DFT results

Formula & System & Functional & Remark & Result \\
\hline
freestanding (111)-oriented Hf$_{0.5}$Zr$_{0.5}$O$_{2}$ thin film 5 cation layers thick, cut from the ferroelectric orthorhombic Pca2_1 phase & polar c axis, layer-by-layer Hf/Zr ordering, coverage of 3 H$_{2}$O on each face with 1 H⁺ relocated from the positive to the negative face, both per 45 Å² & r²SCAN+rVV10 & not checked against measurements & surface energy (mean of both faces, relative to the crystal and free H2O at 0 K) 0.09 J/m²; energy relative to the bulk monoclinic (P21/c) phase and free H2O at 0 K 63.2 meV per cation; energy of the crystal that it was cut from relative to the bulk monoclinic (P21/c) phase 38.7 meV per cation; energy change from the bare film (per cell, taking up H2O, negative if favorable) -8.928 eV \\
a free-standing (001) film of 8 cation layers cut from monoclinic (P21/c) ZrO2 & bare & LDA on r²SCAN+rVV10 geometries & not checked against measurements & surface energy (mean of both faces) 1.85 J/m²; energy relative to the bulk monoclinic (P21/c) phase 386.7 meV per cation; magnitude of the difference between its faces' vacuum levels 0.00 eV \\